compound  space group  system  theory  remark  result
sodium nickel gallium fluoride (Na$_{2}$NiGaF$_{7}$)  Imma, #74  Zn dopant on a Na site (site 1 of 2), 1 in 8  DFT-r2SCAN  not the ground state; doubtful: the result may have an error that comes from the set-up or the analysis  ⟨d$_{NN}$⟩ (dopant site, 8-fold coordination) 2.413 angstrom
tetragonal zircon bismuth vanadate  -  Si dopant on a Bi site, 1 in 6  DFT-r2SCAN  doubtful: the result may have an error that comes from the set-up or the analysis  ⟨d$_{NN}$⟩ (dopant site, 8-fold coordination) 2.229 angstrom
tetragonal PbTiO3  P4mm  Ga substituting for Pb, 16.7% Ga  DFT-r2SCAN  doubtful: the result may have an error that comes from the set-up or the analysis  ⟨d$_{NN}$⟩ (dopant site, 8-fold coordination) 2.556 angstrom
c-hafnium(IV) nitride  -  Co dopant on a Hf site, 1 in 12  DFT-PBEsol  doubtful: the result may have an error that comes from the set-up or the analysis  ⟨d$_{NN}$⟩ (dopant site, 8-fold coordination) 2.244 angstrom
niobium telluride (Nb$_{3}$Te$_{4}$)  P6$_{3}$/m, #176  Au dopant on a Nb site, 16.7% Au  DFT-r2SCAN  -  ⟨d$_{NN}$⟩ (dopant site, 8-fold coordination) 3.044 angstrom; volumetric strain based on volume per atom 10.14 %
intermetallic Fe$_{2}$GaAl  Pm$\bar{3}$m, #221  Ge dopant on a Ga site (site 1 of 2), 1 in 8  DFT-r2SCAN  doubtful  ⟨d$_{NN}$⟩ (dopant site, 8-fold coordination) 2.498 angstrom
HfS3  P21/m  Mg substituting for Hf, 12.5% Mg  HSE06+D3  doubtful: the cells may be in different spin or electronic states, so their differences needn't come from the stated change  ⟨d$_{NN}$⟩ (dopant site, 8-fold coordination) 2.763 angstrom; volumetric strain based on volume per atom 1.649 %
niobium rhenium sulfide (NbReS$_{4}$)  P$\bar{1}$, #2  Ta dopant on a Nb site, 1 in 6  r²SCAN+D3(BJ)  -  ⟨d$_{NN}$⟩ (dopant site, 8-fold coordination) 2.579 angstrom